Simulation summary

Compound, Symmetry, System, Method, Remark, Result
bare m-WO3(001), -, "reaction N2H4 → NHNH2* + H* (dissociative adsorption), 1.08 nm² surface cell", r2SCAN+rVV10, "charge probably enters the slab's conduction band, so it's sensitive to the k-mesh and method", H-O distance at the transition state (a bond that the reaction forms) 1.13 Å; N-W distance at the transition state (a bond that the reaction forms) 2.67 Å; H-N distance at the transition state (a bond that the reaction breaks) 1.39 Å; lower bound on the transition state's imaginary frequency 328 cm-1
wurtzite GaN, P63mc, "Cd on Ga's site next to Si on Ga's site, charge 0, C1 symmetry, local vibrational mode: the 6th highest of 10 found about its light atoms, mostly of atoms other than the defect's Si, in a phonon gap", r2SCAN, "its lab check passed, but had no case like this; the defect has a further local mode, which wasn't calculated", harmonic wavenumber 516 cm-1
amorphous GaZnO_x (Ga/Zn = 1/5), -, "Ga atom (bonded to 4 O; 3.80 Å from the defect) at an O vacancy (charge 0; the missing O was bonded to 1 Ga and 3 Zn; nearest metals Ga at 1.6 Å, Zn at 1.7 Å, Zn at 2.6 Å, Zn at 2.8 Å and Ga at 3.2 Å)", r2SCAN, not checked against measurements; a learned potential made the glass; with the core hole its sign may differ, initial-state Ga 1s binding-energy shift (relative to its element's mean in the defect-free film) 0.22 eV; initial-state Ga 1s binding-energy shift (relative to the same atom without the defect) 0.06 eV
SiGe (F-43m) with 6.25% of the Si atoms replaced by Mg (1.5×10²¹ cm⁻³), -, "non-SOC calculation, ordered alloy host at its undoped r2SCAN lattice constants, periodic neutral impurity array", TASK on r2SCAN geometries, not checked against measurements, "dopant scattering potential for holes (rms matrix element times cell volume, between states 0.80 Å⁻¹ apart and 0.36 eV from the band edge) 210 eV Å³"
a-InGaZnO (In:Ga:Zn = 2:1:3), -, "O atom (bonded to 2 In, 1 Ga and 1 Zn at 1.92 to 2.19 Å), pristine structure from quench run 3", r2SCAN with semicore states, such values missed their lab check; a learned potential made the glass, quadrupole coupling C_Q of ¹⁷O 1.09 MHz
Cl loss from SiHCl3* to give SiHCl2* and Cl* on the Si-terminated (110) facet of Mo3Si already carrying 14.8 F adatoms per nm², -, surface cell area 1.35 nm², harmonic transition-state theory on RPBE//rev-vdW-DF2, "the layer has a lower arrangement that the search missed; the barrier may be too high, as the path starts above the reactants' lowest state; the surface itself rearranges; counts from the reactant's rearranged layer; the top may be too high, as its layer is in a higher form than the reactant's; may include a further rebuilding of the surface; a lower path may have been missed", "log10 of the reaction probability per collision from the gas (300 °C, if the layer doesn't block it) -50.4"
bare β-Ga2O3 (010) surface, -, "N atom (bonded to 2 C and Hf, and to Ga of the surface; N-C 1.49 to 1.50 Å, N-Hf 2.22 Å, N-surface Ga 2.02 Å) of intact adsorbed Hf(NMe2)4, surface coverage 0.73 nm⁻²", HSE06 ΔSCF on r2SCAN+rVV10 geometries, "not checked against measurements; the surface is metastable, as it has a lower form; partly dissociated, with a bond stretched by over 18%; a bond of the surface opens", core-level N 1s binding-energy shift (relative to N bonded to 2 C and Hf in gaseous Hf(NMe2)4) 1.94 eV
uncoated RuAl(110) substrate, -, "ordered monolayer of the thiol C6HF5S (R-SH → RS* + ½ H2, R = pentafluorophenyl), coverage 3.19 molecules nm⁻², 2 per surface cell", BEEF-vdW on rev-vdW-DF2 geometries, not checked against measurements; r2SCAN+rVV10's magnetism here may be an artefact, "reaction energy per molecule (from the uncoated surface and the gas, negative if favourable) -1.86 eV; work function of the uncoated surface 4.91 eV"
the reaction SiHCl3* → SiHCl2* + Cl* on Ni/Si-terminated NiSi(111) precovered with 2.6 PF3 per nm², -, 1.16 nm² cell, RPBE//rev-vdW-DF2, "the layer rearranges into a higher form than its reference, and a lower one may exist; the saddle is mainly another motion than the bond's breaking; it binds differently on the clean surface", "energy of the transition state less that on the clean surface, both relative to the gas 0.50 eV"
"Si3H8(ads) → SiH3SiH2SiH2(ads) + H(ads) on Si-terminated NbSi2(10-12), CH3O-precovered at 7.8 nm⁻²", -, surface cell area 1.53 nm², rev-vdW-DF2, "this method missed its lab check on clean surfaces' barriers; the surface itself rearranges; an adsorbed state may be short-lived; it may split as it lands; the barrier may be too high, as the path starts above the reactants' lowest state; the layer rearranges into a higher form than its reference, and a lower one may exist", activation barrier from the adsorbed reactant 1.88 eV
reaction RhCl(CO)2* + Si* → Rh(CO)2* + SiCl* on Rh(211) precovered with 3.7 Si per nm², -, surface cell area 1.07 nm², rev-vdW-DF2, this method missed its lab check on clean surfaces' barriers; a bond is so stretched that an adsorbate may be little more than its pieces; a ligand is bound by another atom than usual; an adsorbed state may be short-lived; it may split as it lands, activation barrier from the separately adsorbed reactants 0.70 eV
"GaN with 2.08% of anion sites occupied by As, in the layered hexagonal form held flat", -, "relaxed lattice, Ga48N47As simulation cell", LDA, not checked against measurements, lattice constant a 3.291 Å; lattice constant c 4.747 Å
"CoSi2(111) without adsorbates, its outer trilayer consisting of one Co plane between two Si planes", -, "surface Si atom (bonded to 3 Co and 2 Si, and to Si of the adsorbate; level with the adsorbate-free surface's top heavy atom) beside reacted SiBr4 (split into Br2Si (on Co and Si) and 2 × Br (on Co and Si)), surface coverage 0.91 nm⁻²", PBEsol ΔSCF on r2SCAN+rVV10 geometries, "its lab check passed, but had no case like this; other products may be lower", "core-level Si 2p3/2 binding energy (from the Fermi level, calibrated to one measured line) 99.08 eV; core-level Si 2p3/2 binding-energy shift (relative to the substrate's own line) -0.50 eV"
SiO2 on Si(111), -, Si atom (bonded to 3 O at 1.62 to 1.65 Å and 1 Si at 2.33 Å; 1.5 Å from the defect's centre; 1.7 Å into the amorphous SiO2 from the interface) at an O vacancy (charge 0; 2.5 Å into the amorphous SiO2 from the interface) in a stack, HSE06 ΔSCF, atoms' shifts narrowly missed their lab check; one small model of the interface; the frozen core made Si's shifts 12% too large in test molecules, core-level Si 2p binding-energy shift (relative to the same atom without the defect) -0.64 eV
the reaction (CH3)3CNH2* → CH3C(CH2)(CH3)NH2* + H* on Ru(0001) precovered with 7.9 NH per nm², -, 1.02 nm² cell, rev-vdW-DF2, "this method missed its lab check on clean surfaces' barriers; the layer rearranges into a higher form than its reference, and a lower one may exist", activation barrier from the adsorbed reactant 0.79 eV
Mo, Im-3m, "periodically ordered alloy containing 1 Pd_Mo per 16 Mo lattice sites, charge-neutral Mo15Pd cell with Pm-3m symmetry, uniaxial tensile loading along [100], all other stress components relaxed to zero", r2SCAN, -, true tensile stress (at 1% tensile strain) 3.25 GPa; true tensile stress (at 2.5% tensile strain) 7.72 GPa; true tensile stress (at 5% tensile strain) 14.2 GPa; true tensile stress (at 7.5% tensile strain) 19.3 GPa; true tensile stress (at 10% tensile strain) 22.6 GPa; true tensile stress (at 11.2% tensile strain) 23.4 GPa